Calculated properties

With r2SCAN, an upper bound, we obtain for MgO₂Zn (Pna2₁, #33) a depth of the polar well of 9.2 meV per atom and a barrier to reversing the polarisation of 27.7 meV per atom.
With r2SCAN+U, an upper bound, we obtain for LiMnF3 (R-3) a depth of the polar well of 0.0 meV per atom and a barrier to reversing the polarisation of 0.0 meV per atom.
With r2SCAN+U, an upper bound, we obtain for LiMoO₂ (R3̄m, #166) a depth of the polar well of 0.0 meV per atom and a barrier to reversing the polarisation of 0.0 meV per atom.
Calculations on BaPb14Ti16SnO48 (Pmm2) with r2SCAN, an upper bound yield a depth of the polar well of 34.5 meV per atom and a barrier to reversing the polarisation of 34.5 meV per atom.
With r2SCAN, an upper bound, we obtain for HfO₄Ti (P2₁, #4) a depth of the polar well of -26.0 meV per atom and a barrier to reversing the polarisation of 30.7 meV per atom.
With r2SCAN, an upper bound, we obtain for Bi₆Mo₂O₁₈Te (Pc, #7) a depth of the polar well of 1.4 meV per atom and a barrier to reversing the polarisation of 22.8 meV per atom.
Calculations on Bi2Ge4Se7 (Cm) with r2SCAN+D4, an upper bound yield a depth of the polar well of 9.2 meV per atom and a barrier to reversing the polarisation of 16.5 meV per atom.
Calculations on alpha-MoO₃ with r2SCAN+U, an upper bound yield a depth of the polar well of 0.0 meV per atom and a barrier to reversing the polarisation of 0.0 meV per atom.
With r2SCAN+U, an upper bound, we obtain for Cd₂FeNbO₆ (R3, #146) a depth of the polar well of 4.2 meV per atom and a barrier to reversing the polarisation of 4.2 meV per atom.
With r2SCAN+rVV10, an upper bound, we obtain for P₁₂S₅Sn₅ (P2₁, #4) a depth of the polar well of 9.2 meV per atom and a barrier to reversing the polarisation of 21.2 meV per atom.
With r2SCAN+U, an upper bound, we obtain for O₅TaV (Cc, #9) a depth of the polar well of 0.0 meV per atom and a barrier to reversing the polarisation of 0.0 meV per atom.
Calculations on BaLaInSe4 (P21) with r2SCAN+rVV10, an upper bound yield a depth of the polar well of 16.4 meV per atom and a barrier to reversing the polarisation of 16.4 meV per atom.
Calculations on Cd₆Cu₃In₃S₁₄Sn₂ (P1, #1) with r2SCAN+rVV10, an upper bound yield a depth of the polar well of 6.9 meV per atom and a barrier to reversing the polarisation of 10.2 meV per atom.
Calculations on BiK₂NbO₉Ti₂ (Pmm2, #25) with r2SCAN, an upper bound yield a depth of the polar well of 47.6 meV per atom and a barrier to reversing the polarisation of 47.6 meV per atom.
Calculations on Cu₂In₂S₅Sn (P1, #1) with r2SCAN+rVV10, an upper bound yield a depth of the polar well of 12.4 meV per atom and a barrier to reversing the polarisation of 79.9 meV per atom.